* Ni6In2SnSb (P-6m2), (11-20) face, 4.1 Å film: DFT (r2SCAN) surface energy per unit area 1.14 J/m²
* SrCaInN (Cmcm), (0 0 1) face, 7.4 Å film: PET-MAD-S 1.6 (machine-learned potential) surface energy per unit area 0.66 J/m²
* MgZn3O4 (P21/m), (010) surface, 7.5 Å film: DFT (r2SCAN) electron affinity 4.21 eV
* ScZr5N6 (C2/m), (0 1 0) face, 14.5 Å film: DFT (LDA) E_vac − EF 3.06 eV
* K3H2F (Immm), substitutional oxygen impurity at the fluorine site, 1 in 5: hybrid DFT (HSE06) calculated widest band gap in the vicinity of the Fermi level 2.819 eV, calculated energy of the lowest unoccupied state relative to the highest occupied state 1.997 eV, net spin magnetisation per cell 1 μB, maximum site-projected spin moment 0.949 μB
* 1T-zirconium(IV) telluride, substitutional lead impurity at the zirconium site, 5.56% Pb: optB86b-vdW mean density of states in a window of roughly ±0.4 eV centred on EF 0.338 states/eV per atom
* FeCr2Se4 (C2/m), (0 1 0) face, 3.6 Å film: MACE-MPA-0 (machine-learned potential) (remark: doubtful) surface energy per unit area 0.33 J/m²
* RhIn2 (I4/mcm), (1 0 1) face, 10.7 Å film: hybrid DFT (HSE06) calculated energy gap 0.00 eV
* Sr2MgAg (P4/mmm), (1 1 0) face, 11.1 Å film: hybrid DFT (HSE06) calculated energy gap 0.00 eV
* Ca8PdAu5 (I-4), neutral gold-site vacancy (site 1 of 2), 28-atom cell: DFT-PBEsol mean density of states in a window of roughly ±0.4 eV centred on EF 0.548 states/eV per atom
* CaY4Rh5 (P4/mmm), (1 1 0) face, 4.8 Å film: hybrid DFT (HSE06) mean density of states in a window of roughly ±0.2 eV centred on EF 0.396 states/eV per atom
* Ti4NbCN4 (I4/mmm), (0 0 1) face, 10.6 Å film: hybrid DFT (HSE06) mean density of states in a window of roughly ±0.2 eV centred on EF 0.334 states/eV per atom
* Pb5SnS5Se (P3m1), substitutional germanium impurity at the tin site, 1 in 4: SevenNet-0 (machine-learned potential) energy of substitution 0.43 eV
* BaOsRhP2 (I-4m2): HSEsol V/N 19.3 A^3/atom
* TiMoGa (I4mm), substitutional aluminum impurity at the gallium site, 1 in 9: DFT (r2SCAN) a 3.298 Å, lattice parameter c 8.564 Å, mean dopant-site bond length (CN = 10) 2.777 Å, lattice volume change on a per-atom basis 0.194 %
* Heusler HfCo2Al, neutral hafnium-site vacancy, 32-atom cell, from the pure elements: MACE-MPA-0 (machine-learned potential) E_f 3.81 eV
* La2O3 (lanthanum sesquioxide) (C2/m), substitutional nitrogen impurity at the oxygen site (6-fold site), under -1% of biaxial strain in the (11-20) plane, 1 in 18: vdW-DF-C09 (remark: doubtful) net spin magnetisation per cell 1 μB
* K3BP2 (C2/c), neutral argon at an interstitial site, 24-atom cell, from the pure elements: DFT (LDA) (remark: doubtful: it includes the strain energy of another functional's geometry) E_f 0.62 eV
* BiAs3S6 (P21/m): r2SCAN+rVV10+SOC (remark: doubtful: it includes the strain energy of another functional's geometry) E_f -0.22 eV atom⁻¹
* In2PbGeTe2 (Cm): DFT (r2SCAN) (remark: doubtful: it includes the strain energy of another functional's geometry) energy of mixing ΔE_mix (reference states: InGeTe and InPbTe, both in space group R-3m) -5.142 meV atom⁻¹
* K2AcBiSe4 (P2/m), neutral copper at an interstitial site, 32-atom cell, from the pure elements: hybrid DFT (HSE06) (remark: doubtful: it includes the strain energy of another functional's geometry) E_f 1.32 eV
* InCu3Au4Sn4 (C2/m), (1 0 0) face, 19.9 Å film: r2SCAN+SOC mean density of states in a window of roughly ±0.2 eV centred on EF 0.318 states/eV per atom
* MgTl2SiTe2Se2 (C2): hybrid DFT (HSE06) E_f -0.61 eV atom⁻¹
* Nb2VW (Fm-3m), (1 1 0) face, 6.7 Å film: hybrid DFT (HSE06) (remark: doubtful: it includes the strain energy of another functional's geometry) surface energy per unit area 2.73 J/m²
* Hf4C2AsS (P-6m2), (11-20) face, 8.4 Å film: DFT-PBEsol E_vac − EF 3.73 eV
* MgSc2Pd3 (P-3m1): vdW-DF3-opt1 calculated energy gap 0.00 eV
* VSn3S3Se5 (Pm), atomically thin sheet, 1 layer: HSE06+D3(BJ) (remark: doubtful: the cells may be in different spin or electronic states, so their differences needn't come from the stated change) maximum site-projected spin moment 1.188 μB
* Ir3Rh3Co10 (C2): PET-OMat-S (machine-learned potential) polycrystalline shear modulus in the Voigt-Reuss-Hill approximation 109.6 GPa, Young's modulus (Voigt–Reuss–Hill average) 244.1 GPa, frequency of the highest optical mode at Γ in the computed cell 246.9 1/cm, energy of mixing ΔE_mix (reference states: Rh3Co5 and Ir3Co5, both in space group I-4m2) 2.687 meV atom⁻¹, Poisson's ratio (Hill) 0.114, polycrystalline longitudinal sound velocity 4.467 km/s
* Cu2In3 (P-3m1), neutral In vacancy (6-fold site), 30-atom cell, In-rich: hybrid DFT (HSE06) (remark: doubtful: it includes the strain energy of another functional's geometry) E_f 0.37 eV
* BaPdZnSb2 (P4/nmm): DFT-PBEsol lowest zone-centre optic mode frequency (negative when imaginary) 51.09 1/cm
* Sr3AgIn, (001)-oriented film, about 11 Å thick ({110} on the underlying tetragonal axes), with Ga for the outermost In: vdW-DF-C09 E_vac − EF 1.88 eV
* P4N3Cl11 (R3), substitutional carbon impurity at the nitrogen site, 1 in 6: DFT-PBEsol energy of substitution 3.72 eV